r2SCAN gives the (010) surface of TiNbAl6 (space group C2/m) (7.6 Å film) a WF of 4.40 eV.
HSE06 gives a (1 0 0)-oriented surface of monoclinic HfNb$_5$C$_4$ (space group #12) (6.6 Å film) a WF of 4.13 eV.
TM gives the (10-10) surface of SrMgAu2Ga2 (space group P-3m1) (15.4 Å film) a WF of 4.28 eV.
PBEsol gives a slab model of the (001) surface of BaSnCuSe$_3$ (about 9 Å thick (on the ordered crystal's own axes)) a WF of 4.78 eV.
PBEsol gives a (1 1 0)-oriented surface of cubic PtGe$_2$ (space group #225) (10.6 Å film) a WF of 4.76 eV.
HSE06 gives a (1 0 0)-oriented surface of tetragonal CaRhSi (space group #129) (10.2 Å film) a WF of 3.43 eV.
HISS gives the (11-20) surface of PtAg3 (space group R-3m) (5.6 Å film) a WF of 4.22 eV.
r2SCAN+rVV10 predicts that a (1 0 1)-oriented surface of tetragonal Rh$_4$NiIn$_5$ (space group #123) (9.2 Å film) has a WF of 4.05 eV.